Compound & System & Method & Remark & Electron affinity [eV] \\
\hline
SnSb2Te4 & free-standing 2D crystal & r2SCAN & - & 4.21 \\
HfSn3Se8 & sheet, +2% biaxial strain in its plane & LDA & - & 6.14 \\
InGaTe2 & free-standing 2D crystal & PBEsol+SOC & doubtful & 3.96 \\
WMoS2Te2 & free-standing 2D crystal & PBE & doubtful & 3.26 \\
Al5Ga3Te4Se4 & free-standing 2D crystal, biaxial in-plane strain ε = +1.6% & PBE+D3 & doubtful & 3.90 \\
HfSe2 & sheet, -0.8% biaxial strain in its plane & LDA & - & 5.27 \\
GeSSe & free-standing 2D crystal & r2SCAN & doubtful & 5.85 \\
BiOI & sheet, +1% uniaxial strain along a shortest lattice vector & LDA & - & 4.93 \\
GST-124 & free-standing 2D crystal & LDA & doubtful & 4.35 \\
Pb2SSe & free-standing 2D crystal & HSE03 & doubtful & 2.83 \\
H2FeO2 & free-standing 2D crystal, biaxial in-plane strain ε = +0.5% & HSE06 & - & 1.07 \\
Sn2Ge2Se5S3 & free-standing 2D crystal & HSE06@PBE & doubtful & 5.44 \\